Simulation summary

1. (03-32)-oriented AlTlTeO6 surface in P321: r2SCAN meta-GGA E_surf 1.24 J m⁻²
2. (1 2 0)-oriented Rh2BeO4 surface in Pnma: r2SCAN meta-GGA E_surf 2.29 J m⁻²
3. (2 1 0)-oriented BeZn3Te4 surface in P-43m: r2SCAN meta-GGA E_surf 0.44 J m⁻²
4. (1 1 -2)-oriented CaY7Si3O20As surface in P1: r2SCAN meta-GGA E_surf 1.12 J m⁻²
5. (2 1 3)-oriented MgPbAg2S4 surface in I-4: r2SCAN meta-GGA (remark: may be polar) E_surf 0.42 J m⁻²
6. (0 1 3)-oriented LaSbSe4 surface in P2_1/m: r2SCAN+D4 (remark: perhaps lowered by a distortion) E_surf 0.35 J m⁻²
7. YZr2 in P6/mmm, (11-20) surface: r2SCAN meta-GGA E_surf 1.59 J m⁻²
8. (0 1 1)-oriented Zn3Be12Cu8Zr2Sc4 surface in C2/m: r2SCAN meta-GGA E_surf 2.03 J m⁻²
9. (3 0 2)-oriented Zr2CeN4 surface in Pnma: r2SCAN meta-GGA E_surf 1.57 J m⁻²
10. (01-12)-oriented InZn2Cd9PTe11 surface in P3m1: r2SCAN meta-GGA E_surf 0.32 J m⁻²
11. (1 1 1)-oriented Ga16Co15U surface in Fm-3m: r2SCAN meta-GGA E_surf 1.53 J m⁻²
12. (3 1 1)-oriented TlSbO3 surface in Fd-3m: r2SCAN+rVV10 E_surf 1.10 J m⁻²
13. (10-17)-oriented ordered Hf0.2Ti0.8N surface in R-3m: r2SCAN meta-GGA E_surf 1.76 J m⁻²
14. (2 1 0)-oriented Bi2NiNd5 surface in Pbam: r2SCAN meta-GGA E_surf 0.85 J m⁻²
15. (01-18)-oriented W3HfC4 surface in R3m: r2SCAN meta-GGA E_surf 2.81 J m⁻²
16. (3 1 0)-oriented Cu2MgSc2 surface in P4/mbm: r2SCAN meta-GGA E_surf 1.42 J m⁻²
17. (10-10)-oriented AgSr3AsO6 surface in R-3c: r2SCAN meta-GGA E_surf 1.03 J m⁻²
18. (10-10)-oriented Fe14Ca4O25 surface in P321: r2SCAN+U E_surf 1.33 J m⁻²
19. (10-10)-oriented rhenium triboride surface in P-6m2: DFT (PBEsol) E_surf 3.29 J m⁻²
20. (3 3 1)-oriented normal spinel magnesium orthostannate surface in Fd-3m: r2SCAN meta-GGA E_surf 1.74 J m⁻²
21. (10-17)-oriented Pt7OsRu8VSc15 surface in R3m: r2SCAN meta-GGA E_surf 2.05 J m⁻²
22. (0 0 1)-oriented ordered PbW0.5Mo0.5O4 surface in I-4: r2SCAN+rVV10 E_surf 0.51 J m⁻²
23. (1 0 1)-oriented HfSc22EuTe12S24 surface in Pmm2: r2SCAN+rVV10 E_surf 0.60 J m⁻²
24. (0 0 1)-oriented Ga3PtNi2 surface in Cmmm, spin-unpolarized: r2SCAN meta-GGA E_surf 1.38 J m⁻²